Computed values

* Ru2 adsorbed on NH2-terminated α-cristobalite SiO2(101) with 4.9 groups per nm², lowest-energy structure found, unreacted with the surface: r2SCAN+rVV10 (remark: this method missed its lab check; the surface is metastable, as it has a lower form) excess energy per atom relative to the bulk metal 4.07 eV, per-atom atomisation energy of the adsorbed cluster into gas-phase atoms, leaving the clean slab 2.60 eV
* amorphous TiO2 with 4.1 OH per 100 Å² of surface, reaction O-H* + Ti(NMe2)4 → O-Ti(NMe2)3* + HNMe2 (Ti(NMe2)4 = tetrakis(dimethylamido)titanium) at a full inhibitor layer of aniline (bound by aniline + OH* → C6H6N* + H2O; 2.7 per nm²), less one molecule per cell,, A = 1.46 nm² per cell: optB88-vdW//r2SCAN+rVV10 (remark: not checked against measurements; one patch of a glass that a learned potential made) apparent activation energy relative to the separated reactants -1.02 eV, surface reaction barrier starting from the adsorbed state 0.70 eV, E(adsorbed products) − E(separated reactants) -2.81 eV, ΔE_rxn (separated reactants → separated products) -2.34 eV